hydroxylated monoclinic HfO$_2$($\bar{1}$11) surface (2.3 terminal OH/nm², 2.3 bridging OH/nm²), surface Hf atom (bonded to 6 O, and to Cl of the adsorbate; 1.8 Å below the adsorbate-free surface's top heavy atom; one of 3 alike) beside reacted ZrCl4 (split into Cl3Zr (on Hf and O) and Cl (on Hf)), adsorption density 0.76 nm⁻² | HSE06 ΔSCF on r2SCAN+rVV10 geometries (remark: its lab check passed, but had no case like this; its calibration, in a metal, may not carry over; other products may be lower; less sure for a transition metal in a compound) | E$_B$(Hf 4f7/2) (adsorbate-free surface E$_{vac}$ = 0, calibrated to one experimental line): 21.41 eV